DFT results

HfVGe4 (space group C2/m) by PBEsol+DMFT → maximum long-time d-shell magnetic moment in the paramagnetic phase 0.257 Bohr magnetons, maximum short-time (τ = 0) d-shell moment 1.911 Bohr magnetons, quasiparticle mass enhancement 1.138